Simulation summary

fluorite CaF2, nickel at an interstitial site (Ni_i) / HSE06 hybrid DFT (remark: a lower state may be missing; less sure for a partly filled d or f shell; the host's gap may be too narrow; this method missed its lab check) / (2+/+) double donor level above the valence band: 4.71 eV / (2+/+) double donor level below the conduction band: 4.73 eV / (+/0) donor level above the valence band: 7.49 eV / (+/0) donor level below the conduction band: 1.95 eV
adsorbed H atom (H_ad) on free-standing monolayer 1T-HfSe2 / rev-vdW-DF2 (remark: a shallow level, mostly set by the cell's size; depends on the cell's size; one charge is never the lowest in HSE06 (negative U); such values missed their lab check) / (+/0) donor level above the valence band: 0.36 eV / (+/0) donor level below the conduction band: 0.21 eV / absolute (+1/0) transition level (vacuum level = 0): -5.33 eV
monoclinic ZrO2 (space group P21/c), Cd on Zr's site, in its lowest form at each charge / DD-r2SCAN (remark: not checked against measurements) / (0/2−) transition level above the valence band: 1.65 eV / pressure dependence of the (0/-2) level above EV, d(ET − EV)/dP: 4 meV/GPa / shift per unit pressure of the (0/-2) trap depth measured from the conduction band edge, EC − ET: -2 meV/GPa
nitrogen-on-oxygen substitutional defect in amorphous indium-gallium-zinc oxide (In:Ga:Zn molar ratio of 5:1:6), at an O site originally bonded to Zn at 1.99 Å, In at 2.05 Å, Zn at 2.12 Å, In at 2.31 Å / HSE06 hybrid DFT (remark: a learned potential made the glass; not checked against measurements, and a related check on crystals missed; one site in one model) / (+/−) transition level above the valence band: 1.64 eV
anatase TiO2 (space group I41/amd), Rh on Ti's site / G₀W₀@r2SCAN + r2SCAN relaxation energies (remark: less sure for a partly filled d or f shell; the host's gap is unsure; a doubtful quasiparticle; not converged with the cell's size; not checked against measurements) / (0/−) acceptor level above the valence band: 1.96 eV
HfZrO4 (space group Pc), vacancy of Zr, net spin 0 μB at charge -2 and 1 μB at charge -3, in a metastable form at charge -3 / HISS (remark: one charge is never the lowest (negative U); this method missed its lab check) / (2−/3−) triple acceptor level above the valence band: 2.66 eV / (2−/3−) triple acceptor level below the conduction band: 3.83 eV
4H-SiC, oxygen at an interstitial site (O_i), net spin 1 μB at charge +1 and 0 μB at charge 0, in a metastable form at charge 0 / r2SCAN meta-GGA (remark: this method missed its lab check) / (+/0) donor level above the valence band: 0.26 eV / (+/0) donor level below the conduction band: 2.35 eV
wurtzite BeO (space group P6_3mc), substitutional germanium on the beryllium site (GeBe) / HSE06 hybrid DFT (remark: not converged with the cell's size; the host's gap may be too narrow) / (2−/4−) transition level above the valence band: 8.30 eV / (2−/4−) transition level below the conduction band: 1.26 eV
Si2N2O (space group Cmc21), Sn on Si's site, net spin 0 μB at charge 0 and 1 μB at charge -1 / r2SCAN meta-GGA (remark: one charge is never the lowest (negative U); this method missed its lab check) / (0/−) acceptor level above the valence band: 4.32 eV / (0/−) acceptor level below the conduction band: 1.31 eV
Cu2O (space group Pn-3m), Zn on Cu's site / G₀W₀@r2SCAN + r2SCAN relaxation energies (remark: spin-orbit coupling matters here, and is left out; not converged with the cell's size; not checked against measurements) / (+/0) donor level above the valence band: 1.07 eV
bixbyite In2O3, substitutional nickel on the indium site (NiIn), on the In site with 6 O neighbours at a mean 2.18 Å, net spin 0 μB at charge +1 and 1 μB at charge 0 / HISS (remark: this method missed its lab check) / (+/0) donor level above the valence band: 1.13 eV / (+/0) donor level below the conduction band: 2.41 eV
chlorine occupying one sulfur site in a single layer of 2H-WS2 in vacuum with both in-plane lattice constants expanded by 4% / r2SCAN+rVV10 with spin–orbit coupling (remark: a shallow level, mostly set by the cell's size; depends on the cell's size; such values missed their lab check) / (+/0) donor level above the valence band: 0.55 eV / (+/0) donor level below the conduction band: 0.43 eV / absolute (+1/0) transition level (vacuum level = 0): -5.12 eV
Pb2ZrTiO6 (space group R3m), vanadium (V, which isn't a vacancy) on Zr's site / DD-RSH-CAM (remark: less sure for a partly filled d or f shell; a charge may not be stable; this method missed its lab check) / (−/2−) double acceptor level above the valence band: 3.04 eV / (−/2−) double acceptor level below the conduction band: 1.34 eV
O interstitial defect in a low-density amorphous InGaZnO4 network (5.53 g cm⁻³), at a site where it rests at charge 0 as a peroxide ion, with O bonded to Zn at 1.89 Å, In at 2.10 Å, and O bonded to Ga at 1.88 Å, Zn at 2.13 Å / HSE06 hybrid DFT (remark: a learned potential made the glass; not checked against measurements, and a related check on crystals missed; one site in one model; includes a lasting rearrangement of the glass) / (0/2−) transition level above the valence band: 1.55 eV
monoclinic HfO2, carbon at an interstitial site (C_i), net spin 0 μB at charge +2 and 1 μB at charge +1 / r2SCAN meta-GGA (remark: this method missed its lab check) / (2+/+) double donor level above the valence band: 2.70 eV / (2+/+) double donor level below the conduction band: 1.88 eV
c-Si, yttrium at an interstitial site (Y_i), in its lowest form at each charge / HSE06 hybrid DFT / (3+/2+) triple donor level above the valence band: 0.25 eV / pressure dependence of the (+3/+2) level above EV, d(ET − EV)/dP: -15 meV/GPa / shift per unit pressure of the (+3/+2) trap depth measured from the conduction band edge, EC − ET: -3 meV/GPa
tellurium adatom on a free-standing trigonal-prismatic (2H) MoTe2 monolayer / HSE06 hybrid DFT (remark: the defect holds the carrier little better than the perfect sheet does; a charge is only barely stable; such values missed their lab check) / (0/−) acceptor level above the valence band: 1.52 eV / (0/−) acceptor level below the conduction band: 0.05 eV / absolute (0/-1) transition level (vacuum level = 0): -3.70 eV
quartz (SiO2) (space group P3_221), arsenic–vacancy complex (AsSi–VO), net spin 1 μB at charge +2 and 0 μB at charge +1, in a metastable form at charge +1 / HSE06 hybrid DFT (remark: it has rearranged away from the named sites; an unsure charge correction) / (2+/+) double donor level above the valence band: 1.04 eV / (2+/+) double donor level below the conduction band: 6.78 eV
diamond (C), substitutional chlorine dopant (ClC), in its lowest form at each charge / DD-r2SCAN (remark: the spin is unsure) / (0/−) acceptor level above the valence band: 4.21 eV / pressure dependence of the (0/-1) level above EV, d(ET − EV)/dP: 3 meV/GPa / shift per unit pressure of the (0/-1) trap depth measured from the conduction band edge, EC − ET: 3 meV/GPa
2H-WSe2, substitutional gold on the tungsten site (AuW) / G₀W₀@r2SCAN + r2SCAN+rVV10 relaxation energies (remark: spin-orbit coupling matters here, and is left out; less sure for a partly filled d or f shell; a charge may not be stable; not converged with the cell's size; not checked against measurements) / (−/2−) double acceptor level above the valence band: 1.24 eV
A-La2O3, carbon at an interstitial site (C_i) / HSE06 hybrid DFT (remark: r2SCAN misplaces the host's 4f levels; a lower state may be missing; the host's gap may be too narrow; this method missed its lab check) / (4+/2+) transition level above the valence band: 2.96 eV / (4+/2+) transition level below the conduction band: 2.31 eV / (2+/0) transition level above the valence band: 3.00 eV / (2+/0) transition level below the conduction band: 2.27 eV
cubic CdS (space group F-43m), chlorine at an interstitial site (Cl_i) / DD-RSH-CAM (remark: a lower state may be missing; this method missed its lab check) / (+/−) transition level above the valence band: 1.67 eV / (+/−) transition level below the conduction band: 1.01 eV
alpha-GeTe, substitutional boron on the tellurium site (BTe) / HSE06 + a hydrogenic model with r2SCAN's band mass (remark: spin-orbit coupling matters here, and is left out; this method missed its lab check) / (0/−) acceptor level above the valence band: 0.00 eV / (0/−) acceptor level below the conduction band: 0.72 eV / (−/2−) double acceptor level above the valence band: 0.00 eV / (−/2−) double acceptor level below the conduction band: 0.72 eV / (2−/3−) triple acceptor level above the valence band: 0.00 eV / (2−/3−) triple acceptor level below the conduction band: 0.72 eV
zinc-blende Si0.5Ge0.5, substitutional manganese on the silicon site (MnSi), an ordered alloy, net spin 3 μB at charge 0 and 4 μB at charge -1 / DD-r2SCAN (remark: may be a broken-symmetry spin state) / (0/−) acceptor level above the valence band: 0.41 eV / (0/−) acceptor level below the conduction band: 0.69 eV